ZrPd3Au2 (space group Cmmm, #65), +1% biaxial strain parallel to (001) by EAM (force field) → lowest optical phonon at the zone centre (negative if imaginary) 72.61 cm⁻¹
Al6P5As (space group C222, #21), at p = 3 GPa by GFN1-xTB (tight binding) → volume 20.6 Å³ per atom
Rb2ScO6Cl (space group Fm-3m, #225) by MACE-MPA-0 (machine-learned potential) → lowest optical phonon at the zone centre (negative if imaginary) -455.2 cm⁻¹
FeRu3Al4 (space group P4/mmm, #123) by hybrid DFT (HSE06) → bulk modulus 112 GPa